When an O vacancy with 2 N in place of 2 O beside it near the interface of amorphous Al2O3 on amorphous InGaZnO4 (0.6 Å into the amorphous Al2O3 from interface 1) is calculated with r2SCAN (remark: one site in one model; a lower structure may be missing; involves a charge at which two N have bonded as N2 or its anion; includes a wider rearrangement of the stack; an unsure charge correction; not checked against measurements), the passivation energy E_pass with N2 and O2 molecules as atom reservoirs, negative for exothermic, at mid-gap EF of amorphous InGaZnO4 is 5.22 eV.